Calculated properties

gaseous PH2(CF3), name: (trifluoromethyl)phosphine; G0W0@ωB97X-D3(BJ)//ωB97X-D3(BJ); IE of occupied level 1, numbered from the top with degenerate levels merged 11.2 eV; IE of occupied level 2, numbered from the top with degenerate levels merged 13.4 eV; IE of occupied level 3, numbered from the top with degenerate levels merged 14.4 eV; IE of occupied level 4, numbered from the top with degenerate levels merged 15.3 eV; IE of occupied level 5, numbered from the top with degenerate levels merged 16.0 eV; IE of occupied level 6, numbered from the top with degenerate levels merged 17.0 eV
Ni(CH2CHCH2)2* dissociation to Ni(CH2CHCH2)(CH2CHCH)* + H* on the (100) face of Ni-terminated δ-Ni2Si, axes chosen so that b < a < c, carrying 4.8 I per nm², lateral cell area: 1.05 nm²; rev-vdW-DF2 (remark: this method missed its lab check on clean surfaces' barriers; it binds differently on the clean surface); change in apparent activation energy relative to the clean surface, both measured from the gas phase 2.09 eV
amorphous In-Ga oxide (In:Ga = 1:1), Ga atom (bonded to 4 O; 3.29 Å from the defect) at interstitial H (charge -1; as H on metal; nearest metals In at 1.8 Å, In at 2.1 Å, In at 3.1 Å, Ga at 3.3 Å and Ga at 3.3 Å); r2SCAN (remark: such values missed their lab check; a learned potential made the glass; usually not the lowest form at this charge; includes a lasting rearrangement of the glass); ⁷¹Ga QCC (C_Q) 26.3 MHz; electric-field-gradient (EFG) asymmetry η 0.69
polar orthorhombic (Pca21) Hf0.5Zr0.5O2 with Se on 6.25% of the anion sites, 0 GPa, Hf16Zr16O60Se4 quasirandom supercell, single configuration, single domain, 1-axis on the long axis, 3-axis on the polarization vector as defined from cubic fluorite; r2SCAN (remark: not checked against measurements); piezoelectric tensor component e33 -1.00 C/m²; piezoelectric tensor component e31 -1.57 C/m²; piezoelectric tensor component e32 -2.50 C/m²; piezoelectric tensor component e15 -0.38 C/m²; piezoelectric tensor component e24 0.54 C/m²